Computed values

At the PET-OMAD-S (machine-learned potential) level, HfZrTa2Ge2 (hafnium zirconium tantalum germanide) (space group #107) shows a c44 of 59.37 GPa and a Poisson's ratio (Hill) of 0.364.
According to MACE-MPA-0 (machine-learned potential), Ca3Sc4O9 (calcium scandium oxide) (space group #146) has a c44 of 32.58 GPa, a Poisson's ratio (Hill) of 0.310, a polycrystalline longitudinal sound velocity of 7.574 km/s, a polycrystalline transverse sound velocity of 3.974 km/s and a Debye characteristic temperature from elastic data of 558.6 K.